Computed values

At the r2SCAN+rVV10 level, a shorted capacitor of polar (Pca21) Hf0.5Zr0.5O2 (001) between ZrN(110) electrodes (8 cation planes thick, ordered alloy, rock-salt ZrN strained to fit the film, abrupt single-domain model, polarization counted from cubic fluorite, at the interface that the polarization points toward) (remark: not checked against measurements; the electrode is strained by up to 6.4%; an electrode reconstructed; the film reconstructed here) shows a Hf(film)–Zr(electrode) contacts per unit interface area of 15.1 per nm², a d_min(Hf_film–Zr_electrode) of 3.13 Å and a mean contact distance between the film's hafnium and the electrode's zirconium atoms of 3.40 Å.